formula; space group; case; theory; remark; result
TiAg; Pm-3m; on the lattice of TiCo; PET-OMat-S (machine-learned potential); -; "elastic stiffness constant C11 320.1 GPa; elastic stiffness constant C12 371.8 GPa; elastic stiffness constant C44 141.0 GPa"
Au4AgCuAl2; R-3m; -; EAM (force field); -; "elastic stiffness constant C11 138.2 GPa; elastic stiffness constant C12 88.65 GPa; elastic stiffness constant C13 68.90 GPa; elastic stiffness constant C33 158.5 GPa; elastic stiffness constant C44 5.79 GPa"
trinickel phosphide; P6322; -; MACE-MPA-0 (machine-learned potential); -; "elastic stiffness constant C11 -3399 GPa; elastic stiffness constant C12 3739 GPa; elastic stiffness constant C13 127.2 GPa; elastic stiffness constant C33 136.8 GPa; elastic stiffness constant C44 -16.53 GPa"
Fe5CoNi; R3m; -; MACE-MPA-0 (machine-learned potential); -; "elastic stiffness constant C11 194.8 GPa; elastic stiffness constant C12 65.08 GPa; elastic stiffness constant C13 38.17 GPa; elastic stiffness constant C33 238.5 GPa; elastic stiffness constant C44 27.16 GPa"
Nb2TiTaC4; P3m1; -; DFT-r2SCAN; doubtful: the cell is unstable against strain in DFT; "elastic stiffness constant C11 248.8 GPa; elastic stiffness constant C12 326.5 GPa; elastic stiffness constant C13 62.75 GPa; elastic stiffness constant C33 251.6 GPa; elastic stiffness constant C44 83.34 GPa"
Al5SiTe4; I4/m; -; PET-OMat-S (machine-learned potential); -; "elastic stiffness constant C11 41.87 GPa; elastic stiffness constant C12 33.15 GPa; elastic stiffness constant C13 40.54 GPa; elastic stiffness constant C33 106.4 GPa; elastic stiffness constant C44 29.02 GPa"
Nb2Ti4Co3; P-3m1; -; SevenNet-l3i5 (machine-learned potential); -; "elastic stiffness constant C11 184.9 GPa; elastic stiffness constant C12 107.1 GPa; elastic stiffness constant C13 104.5 GPa; elastic stiffness constant C33 245.6 GPa; elastic stiffness constant C44 -12.87 GPa"
TiCu3; Pm-3m; -; DFT-PBEsol; doubtful; elastic stiffness constant C11 165.5 GPa
Al3S2; R-3m; on the lattice of Al3Se2; MACE-MPA-0 (machine-learned potential); -; "elastic stiffness constant C11 53.71 GPa; elastic stiffness constant C12 22.92 GPa; elastic stiffness constant C13 30.98 GPa; elastic stiffness constant C33 32.61 GPa; elastic stiffness constant C44 3.99 GPa"
FeCoCd; P3m1; -; PET-OMat-S (machine-learned potential); -; "elastic stiffness constant C11 186.5 GPa; elastic stiffness constant C12 105.9 GPa; elastic stiffness constant C13 66.28 GPa; elastic stiffness constant C33 201.3 GPa; elastic stiffness constant C44 10.59 GPa"
BaIn6Sn2; P4/mmm; -; DFT-HSE06; -; "elastic stiffness constant C11 32.07 GPa; elastic stiffness constant C12 39.85 GPa; elastic stiffness constant C13 33.23 GPa; elastic stiffness constant C33 49.77 GPa; elastic stiffness constant C44 10.58 GPa"
NpP; Fm-3m; -; DFT-HSE06; doubtful; "elastic stiffness constant C11 298.6 GPa; elastic stiffness constant C12 197.5 GPa; elastic stiffness constant C44 -26.22 GPa"
copper(I) phosphide; Pm-3m; -; DFT-r2SCAN; doubtful: the cell is unstable against strain in DFT; "elastic stiffness constant C11 185.9 GPa; elastic stiffness constant C12 11.26 GPa; elastic stiffness constant C44 -4.42 GPa"
potassium hexafluorobromate; R-3m; -; DFT (LDA); doubtful: the cell is unstable against strain in DFT; "elastic stiffness constant C11 63.12 GPa; elastic stiffness constant C12 28.28 GPa; elastic stiffness constant C13 16.93 GPa; elastic stiffness constant C33 60.30 GPa; elastic stiffness constant C44 -4.71 GPa"
LaYTa2O8; I-4; -; MACE-MPA-0 (machine-learned potential); -; "elastic stiffness constant C11 210.9 GPa; elastic stiffness constant C12 119.8 GPa; elastic stiffness constant C13 75.44 GPa; elastic stiffness constant C33 172.6 GPa; elastic stiffness constant C44 30.00 GPa"
tungsten; Fm-3m; -; GFN1-xTB (tight binding); doubtful: the cell is unstable against strain in DFT; "elastic stiffness constant C11 282.6 GPa; elastic stiffness constant C12 287.0 GPa; elastic stiffness constant C44 77.70 GPa"
SrNiHgGa2; P4/mmm; -; SevenNet-0 (machine-learned potential); -; "elastic stiffness constant C11 95.29 GPa; elastic stiffness constant C12 31.80 GPa; elastic stiffness constant C13 22.26 GPa; elastic stiffness constant C33 72.74 GPa; elastic stiffness constant C44 -0.43 GPa"
Ag5SbO4Te; P4/nmm; -; SevenNet-l3i5 (machine-learned potential); -; "elastic stiffness constant C11 37.87 GPa; elastic stiffness constant C12 54.25 GPa; elastic stiffness constant C13 39.31 GPa; elastic stiffness constant C33 60.56 GPa; elastic stiffness constant C44 13.64 GPa"
Y2S2Te; I4/mmm; -; MACE-MPA-0 (machine-learned potential); -; "elastic stiffness constant C11 85.16 GPa; elastic stiffness constant C12 37.47 GPa; elastic stiffness constant C13 21.28 GPa; elastic stiffness constant C33 96.88 GPa; elastic stiffness constant C44 -27.80 GPa"
AgBSi4N4; P-43m; -; DFT-r2SCAN; doubtful: the cell is unstable against strain in DFT; "elastic stiffness constant C11 32.62 GPa; elastic stiffness constant C12 34.12 GPa; elastic stiffness constant C44 -17.12 GPa"
B2 NbRu; -; -; PET-OMat-S (machine-learned potential); doubtful: the cell is unstable against strain in DFT; "elastic stiffness constant C11 200.8 GPa; elastic stiffness constant C12 236.7 GPa; elastic stiffness constant C44 57.11 GPa"
CaRhP; P42/mmc; -; SevenNet-l3i5 (machine-learned potential); -; "elastic stiffness constant C11 202.5 GPa; elastic stiffness constant C12 17.21 GPa; elastic stiffness constant C13 18.47 GPa; elastic stiffness constant C33 32.50 GPa; elastic stiffness constant C44 -10.34 GPa"
NaBrF6; R-3m; -; PET-MAD-S 1.6 (machine-learned potential); doubtful: the cell is unstable against strain in DFT; "elastic stiffness constant C11 10.70 GPa; elastic stiffness constant C12 44.01 GPa; elastic stiffness constant C13 20.61 GPa; elastic stiffness constant C33 62.79 GPa; elastic stiffness constant C44 10.32 GPa"
AgCu2Al4; R-3m; on the lattice of AgCu2Sn4; PET-OMat-S (machine-learned potential); -; "elastic stiffness constant C11 47.37 GPa; elastic stiffness constant C12 -4.06 GPa; elastic stiffness constant C13 -10.33 GPa; elastic stiffness constant C33 43.74 GPa; elastic stiffness constant C44 -10.08 GPa"
PbCdSe2; P3m1; -; DFT-PBEsol; -; "elastic stiffness constant C11 46.12 GPa; elastic stiffness constant C12 28.16 GPa; elastic stiffness constant C13 29.52 GPa; elastic stiffness constant C33 58.22 GPa; elastic stiffness constant C44 -28.24 GPa"
FeIrNi6; P4/mmm; -; DFT-PBEsol; -; "elastic stiffness constant C11 408.9 GPa; elastic stiffness constant C12 117.3 GPa; elastic stiffness constant C13 190.2 GPa; elastic stiffness constant C33 301.4 GPa; elastic stiffness constant C44 140.1 GPa; ν_H 0.313"
K2CdSiS4; I-42m; -; PET-MAD-S 1.6 (machine-learned potential); doubtful: the cell is unstable against strain in DFT; "elastic stiffness constant C11 43.53 GPa; elastic stiffness constant C12 34.33 GPa; elastic stiffness constant C13 23.53 GPa; elastic stiffness constant C33 75.37 GPa; elastic stiffness constant C44 -1.39 GPa"
CrIr2Ge; Fm-3m; -; PET-OMat-S (machine-learned potential); doubtful: the cell is unstable against strain in DFT; "elastic stiffness constant C11 63.73 GPa; elastic stiffness constant C12 270.9 GPa; elastic stiffness constant C44 46.71 GPa"
Hg7Al; Fm-3m; -; PET-OMat-S (machine-learned potential); -; "elastic stiffness constant C11 19.30 GPa; elastic stiffness constant C12 28.93 GPa; elastic stiffness constant C44 -0.04 GPa"
ordered Cd0.5Zn0.5; Pm-3m; -; PBEsol+D3(BJ); doubtful: the cell is unstable against strain in DFT; "elastic stiffness constant C11 51.38 GPa; elastic stiffness constant C12 95.36 GPa; elastic stiffness constant C44 1.87 GPa"
SrGeBr6; Fm-3m; -; DFT-PBEsol; -; "elastic stiffness constant C11 51.52 GPa; elastic stiffness constant C12 4.83 GPa; elastic stiffness constant C44 0.21 GPa"
Mg2Ga6N; Fm-3m; -; DFT-HSE06; -; "elastic stiffness constant C11 17.43 GPa; elastic stiffness constant C12 43.56 GPa; elastic stiffness constant C44 -5.88 GPa"